Simulation summary

| crystal | case | functional | remark | mean harmonic wavenumber weighted by IR intensity [cm-1] | Morse-corrected vibrational frequency [cm-1] | ω_harm (D in place of H) [cm-1] |
|---|---|---|---|---|---|---|
| amorphous SiO2 with 4.1 OH per nm² | band of the antisymmetric C-H stretch of CH3 bonded to N (the lower in wavenumber of 2 such; 2 modes per cell) at the reacting site before the step (O)2Hf(NEtMe)2* + H2O → (O)2Hf(NEtMe)(OH)* + HNEtMe (earlier: Hf(NEtMe)4 binds at O-H and loses NEtMe as HNEtMe, then the grafted group loses NEtMe as HNEtMe to another O-H), 1.5 nm² cell | r2SCAN+rVV10 | such values missed their lab check in r2SCAN+rVV10; one small patch, and a learned potential made the glass | 2988 | 2851 | 2213 |